| formula | symmetry | system | functional | remark | result |
|---|---|---|---|---|---|
| Sn₂PbSiO₈ | #119 | - | MACE-MPA-0 (machine-learned potential) | - | lowest optical phonon at the zone centre (negative if imaginary) -100.6 cm⁻¹ |
| NbTiO₄ | #7 | - | MACE-MPA-0 (machine-learned potential) | - | lowest optical phonon at the zone centre (negative if imaginary) 96.89 cm⁻¹ |
| beta-NiZn | Pm-3m | -2.4% uniaxial strain along [001] | DFT-r2SCAN | - | lowest optical phonon at the zone centre (negative if imaginary) 243.8 cm⁻¹ |
| LiSbS₃ | #161 | - | DFT-PBE | - | lowest optical phonon at the zone centre (negative if imaginary) 90.78 cm⁻¹ |
| CaZrMoO6 | P312 | - | DFT-PBEsol | - | lowest optical phonon at the zone centre (negative if imaginary) -55.34 cm⁻¹; mean electronic relative permittivity 4.902; long-wavelength refractive index (mean over directions) 2.214; birefringence (extraordinary less ordinary index) -0.416 |
| SrPbZr₂S₆ | #25 | - | PET-MAD-S 1.6 (machine-learned potential) | - | lowest optical phonon at the zone centre (negative if imaginary) 37.27 cm⁻¹ |
| rock-salt TiC | - | (111) plane strained biaxially by +3%, remaining dimensions unchanged | MEAM (force field) | - | lowest optical phonon at the zone centre (negative if imaginary) 686.5 cm⁻¹ |
| AgLi₇O₄ | #166 | - | DFT-PBEsol | - | lowest optical phonon at the zone centre (negative if imaginary) -108.4 cm⁻¹; mean electronic relative permittivity 3.642; long-wavelength refractive index (mean over directions) 1.909; birefringence (extraordinary less ordinary index) 0.049 |
| PtPd2Co3Si3 | Amm2 | - | MACE-MPA-0 (machine-learned potential) | - | lowest optical phonon at the zone centre (negative if imaginary) 74.39 cm⁻¹ |
| WMoSi₄ | #65 | biaxially strained by -1.5% in the (100) plane | PET-OMAD-S (machine-learned potential) | - | lowest optical phonon at the zone centre (negative if imaginary) 189.6 cm⁻¹ |
| cubic InN | - | +3% [110] uniaxial strain, lateral dimensions fixed | GFN1-xTB (tight binding) | - | lowest optical phonon at the zone centre (negative if imaginary) 406.9 cm⁻¹ |
| Co₂Ni₃Cu₂ | #8 | - | PET-OMat-S (machine-learned potential) | - | lowest optical phonon at the zone centre (negative if imaginary) 124.3 cm⁻¹ |
| TaNb₃As₂Sb₂ | #25 | - | SevenNet-l3i5 (machine-learned potential) | - | lowest optical phonon at the zone centre (negative if imaginary) 45.00 cm⁻¹ |
| Ga3AlSb4 | P3m1 | - | DFT (LDA) | - | lowest optical phonon at the zone centre (negative if imaginary) 35.63 cm⁻¹ |
| MgCu₂ | #227 | - | SevenNet-0 (machine-learned potential) | - | lowest optical phonon at the zone centre (negative if imaginary) 88.13 cm⁻¹ |
| Li₂TaSbO₆ | #146 | sheared by +1.5% between the [0001] and [112̄0] axes | DFT-PBEsol | - | lowest optical phonon at the zone centre (negative if imaginary) 167.7 cm⁻¹; mean electronic relative permittivity 4.636; long-wavelength refractive index (mean over directions) 2.153 |
| cubic SrTiO₃ | - | biaxially strained by +1.6% in the (110) plane | PET-OMAD-S (machine-learned potential) | - | lowest optical phonon at the zone centre (negative if imaginary) -159.7 cm⁻¹ |
| stannite-type Cu₂ZnSnSe₄ | - | at 6 GPa | MACE-MPA-0 (machine-learned potential) | - | lowest optical phonon at the zone centre (negative if imaginary) 44.57 cm⁻¹ |
| wurtzite GaP | #186 | sheared by +3.6% between the [0001] and [112̄0] axes | DFT-PBEsol | - | lowest optical phonon at the zone centre (negative if imaginary) 74.39 cm⁻¹ |
| Sc2InAlN4 | Pmmm | at 5 GPa | DFT-PBEsol | doubtful | lowest optical phonon at the zone centre (negative if imaginary) 98.90 cm⁻¹; mean electronic relative permittivity 10.23; long-wavelength refractive index (mean over directions) 3.199 |
| Re₂AlB₂ | #65 | - | PET-OMat-S (machine-learned potential) | - | lowest optical phonon at the zone centre (negative if imaginary) 99.39 cm⁻¹ |
| CdHg₄Te₅ | #44 | - | DFT-PBEsol | - | lowest optical phonon at the zone centre (negative if imaginary) 20.11 cm⁻¹ |
| In2AlAs2Sb | P3m1 | at 3 GPa | DFT-r2SCAN | - | lowest optical phonon at the zone centre (negative if imaginary) 33.24 cm⁻¹ |
| KNbO₃ | #221 | biaxially strained by +1% in the (001) plane | DFT-PBEsol | - | lowest optical phonon at the zone centre (negative if imaginary) -241.7 cm⁻¹ |